Computed values

| Formula | Symmetry | Functional | Remark | Formation energy per atom [eV/atom] | experiment |
|---|---|---|---|---|---|
| AgPd5Cd2 | I4/mmm | DFT-HSE06 | doubtful: it includes the strain energy of another functional's geometry | -0.37 | - |
| ScAgLi2 | Fm-3m | WC | - | 0.03 | - |
| Ga3PAs2 | I-4m2 | DFT (LDA) | - | -0.33 | - |
| ScGe3O6H3 | R3m | MACE-MPA-0 (machine-learned potential) | - | -1.52 | - |
| SrPd3Li2 | P6/mmm | DFT-PBEsol | - | -0.48 | - |
| Na2ScSbSe4 | P2/m | DFT-HSE06 | doubtful: it includes the strain energy of another functional's geometry | -1.24 | - |
| Pt5AuP | P4/mmm | DFT (LDA) | - | -0.16 | - |
| CoSnH6 | R-3 | DFT-r2SCAN | - | 0.26 | - |
| BaHg2P2 | P-3m1 | DFT-PBEsol | - | -0.44 | - |
| Co2Pt2NiAl | C2/m | DFT-PBEsol | - | -0.31 | - |
| CsHg2InTe4 | I222 | DFT-r2SCAN | - | -0.55 | - |
| Mn2NbS4 | C2/m | SevenNet-0 (machine-learned potential) | - | -0.70 | - |
| ScTlF6 | R-3 | DFT-PBEsol | - | -2.86 | - |
| MgMnSe2 | P-4m2 | AM05 | doubtful: it includes the strain energy of another functional's geometry | -0.67 | - |
| LiRa2ReO6 | Fm-3m | DFT-r2SCAN | - | -2.50 | - |
| strontium hafnate | Cmcm | MACE-MPA-0 (machine-learned potential) | - | -3.55 | SrHfO3 (monoclinic): formation enthalpy -1827 kJ/mol, or -3.787 eV/atom |